| Formula | Symmetry | Case | Functional | Remark | Substitution energy [eV] |
|---|---|---|---|---|---|
| ScV2B6 | P6/mmm, #191 | substitutional zirconium on the vanadium site, 1 in 12 | DFT (PBEsol) | - | -0.29 |
| In4GaP2As3 | C2 | Hg substituting for In (next to 3 As and 1 P), 1 in 12 | hybrid DFT (HSE06) | doubtful: it includes the strain energy of another functional's geometry | 1.74 |
| Pd2Cu13 | P-1, #2 | substitutional silver on the palladium site, 1 in 4 | DFT (PBEsol) | - | 0.69 |
| SrCaMo2O8 | I-4m2 | W substituting for Mo (site 1 of 2), 1 in 8 | DFT (PBEsol) | doubtful: two programs disagree under PBEsol | -0.58 |
| WCrFeAl | F-43m, #216 | substitutional germanium on the aluminum site, 1 in 8 | DFT (r2SCAN) | doubtful: the cells may be in different spin or electronic states, so their differences needn't come from the stated change | 2.51 |
| NiAs-type TiSe | P63/mmc | Sb substituting for Ti, 1 in 18 | hybrid DFT (HSE06) | - | 4.43 |
| Pd2InSb | P-6m2, #187 | substitutional tin on the indium site, 1 in 8 | optB88-vdW | doubtful: it includes the strain energy of another functional's geometry | 0.08 |
| cubic Y2O3 | Ia-3 | Ru substituting for Y (site 1 of 2), 1 in 16 | DFT (r2SCAN) | - | 8.63 |
| Sr3Al2As4 | C2/c, #15 | substitutional cadmium on the aluminum site, 1 in 8 | DFT (PBEsol) | - | 1.28 |
| Ba2SiSe4 | P2_1/m, #11 | substitutional tin on the silicon site, 1 in 4 | DFT (PBEsol) | - | 0.91 |
| Cs2SiH6 | Fm-3m, #225 | substitutional gallium on the silicon site, 1 in 8 | r2SCAN+D3(BJ) | - | 2.71 |
| B2 NiMn | Pm-3m | Pt substituting for Mn, 1 in 16 | DFT (PBEsol) | - | -0.81 |
| BaPdAgSb2 | Cmme, #67 | substitutional germanium on the antimony site (4-fold site), 1 in 12 | PET-MAD-S 1.6 (machine-learned potential) | - | 0.36 |
| LiNbO2 | P63/mmc | Pb substituting for Nb, 1 in 8 | AM05 | doubtful: it includes the strain energy of another functional's geometry | 7.51 |
| Ti4Ir7Si6 | Im-3m, #229 | substitutional tantalum on the titanium site, 1 in 8 | vdW-DF-cx | doubtful: it includes the strain energy of another functional's geometry | 1.31 |
| Pd3NiSe6 | R3, #146 | substitutional bromine on the selenium site (site 1 of 2), 1 in 24 | PET-MAD-S 1.6 (machine-learned potential) | - | 0.05 |
| OsSbTe | P2_1/c, #14 | substitutional iridium on the osmium site, 1 in 16 | r2SCAN+rVV10 | - | -0.30 |
| BaCo2S3 | Cmcm, #63 | substitutional iodine on the sulfur site (4-fold site), 1 in 12 | DFT (r2SCAN) | - | 1.61 |
| MgCoF5 | C2/c | Sb substituting for Mg, 1 in 8 | DFT (r2SCAN) | not the ground state | 3.82 |
| HfTaV2Ge2 | P4mm, #99 | substitutional titanium on the hafnium site, 1 in 4 | DFT (PBEsol) | - | 0.14 |
| Ba3Sr4O7 | Immm | Pb substituting for Sr (site 2 of 2), 1 in 8 | DFT (r2SCAN) | - | 3.51 |
| In4PAs2Sb | I-42m, #121 | substitutional tin on the indium site, 1 in 16 | DFT (r2SCAN) | - | 1.11 |
| rutile RuO2 | - | substitutional fluorine on the oxygen site, 1 in 16 | DFT (r2SCAN) | - | -0.73 |
| rutile GeO2 | P4_2/mnm, #136 | substitutional zinc on the germanium site, 1 in 16 | DFT (r2SCAN) | - | 4.76 |